Compound	Space group	Case	Theory	Remark	Result
Sc$_{2}$Hf$_{8}$Sn$_{2}$N$_{9}$	No. 166	(0001) surface plane	RPBE	on (0001), next to Sn	ΔE‡(O$_{2}$* dissociation, RPBE) 0.35 eV; RPBE dissociative adsorption energy of O$_{2}$ (adjacent fragments) -2.72 eV
CoPdPt$_{2}$	No. 123	(102) surface plane	RPBE	on (102), next to Co and Pt	ΔE‡(O$_{2}$* dissociation, RPBE) 0.10 eV; RPBE dissociative adsorption energy of O$_{2}$ (adjacent fragments) -2.44 eV
Ni13Pd2	P-1	(21-3) surface	RPBE	on (21−3), next to Ni	ΔE‡(O$_{2}$* dissociation, RPBE) 0.31 eV; E$_{TS}$ for O$_{2}$ dissociation in RPBE -1.27 eV